compound & space group & case & functional & remark & CBM effective mass [m₀] & lab value \\
\hline
La4N2O3 & C2/m & - & EV93 & - & 1.18 & - \\
BiGaO$_{3}$ & Pmc2$_{1}$ & - & DFT-PBEsol & - & 0.43 & - \\
Pb2SSe & - & sheet & DFT (r2SCAN) & - & 0.17 & - \\
BiCs$_{2}$I$_{6}$In & R$\bar{3}$, rhombohedral & - & DFT-PBEsol & - & 0.11 & - \\
Sn$_{2}$O$_{3}$ & C2/m & ultrathin sheet, 1 layer & HISS & - & 0.48 & - \\
Ba2Cu2Cd2S5 & C2/m & - & DFT (r2SCAN) & - & 0.27 & - \\
ordered Hf$_{0.75}$Ti$_{0.25}$Se$_{2}$ & P1 & - & MS0 & doubtful & 1.39 & - \\
Ba$_{2}$YO$_{3}$F & P4/nmm & - & DFT-PBEsol & - & 0.70 & - \\
Tl$_{2}$HfSe$_{3}$ & P2$_{1}$/m & ultrathin sheet, 2 layers & hybrid DFT (HSE06) & doubtful & 0.48 & - \\
Pb3CdSeTe3 & Cm & - & DFT-PBEsol & - & 0.17 & - \\
PbCd2HgSe4 & I-42m & - & DFT-PBEsol & - & 1.17 & - \\
MgCd2STe2 & Cm & - & OFR2 & - & 0.14 & - \\
CsTl$_{4}$I$_{5}$ & Immm & - & DFT-PBEsol & - & 0.45 & - \\
Ca$_{2}$PbI$_{6}$ & P-31m & ultrathin sheet, 3 layers & vdW-DF3-opt1 & - & 0.76 & - \\
ZrSnPtS$_{6}$ & Cm & ultrathin sheet, 1 layer & rVV10 & - & 0.96 & - \\
ordered MgAs$_{0.75}$P$_{1.25}$ & P1 & - & DFT-PBEsol & - & 0.48 & - \\
N2S3Cl2 & P21 & sheet, 1 layer & rVV10 & - & 0.93 & - \\
ordered Mg$_{0.25}$Hg$_{0.75}$S$_{0.25}$Te$_{0.75}$ & Pm & - & hybrid DFT (HSE06) & - & 0.06 & - \\
ordered Ga$_{0.2}$Al$_{0.8}$N & Immm & - & LAK & - & 0.54 & - \\
K2CdCl4 & C2/m & - & DFT-PBEsol & - & 0.42 & - \\
ordered WSe$_{0.5}$Te$_{1.5}$ & P2$_{1}$/m & - & TASK & - & 0.58 & - \\
Cs$_{4}$ZnAs$_{2}$ & R-3m & - & hybrid DFT (HSE06) & - & 0.27 & - \\
SnGe4Si & Cm & - & DFT (r2SCAN) & doubtful & 0.13 & - \\
beta-CuI & P-3m1 & - & SCAN & - & 0.24 & CuI (cubic (Td)): electron mass = 0.3 m_e (single crystal) \\